According to PBE+U, Cs2V2O5F2 [C2/c] has an energy of formation of -2.61 eV/atom.